DFT results

| Crystal | Symmetry | System | Theory | Adsorption energy E_ads of CH₃ calculated using HSE06 with the D4 dispersion correction [eV] |
|---|---|---|---|---|
| Mg2 Pd3 Y3(0001) surface | P6₃/mcm | - | the study of adsorption in HSE06+D4 (starting from r2SCAN's structures) | -0.19 |
| Ni2 Si2 Zr1(001) surface | I4/mmm | - | the study of adsorption in HSE06+D4 (starting from r2SCAN's structures) | -0.58 |
| CaNi3Sb2 | C2/m | (100) surface | the study of adsorption in HSE06+D4 (starting from r2SCAN's structures) | 0.71 |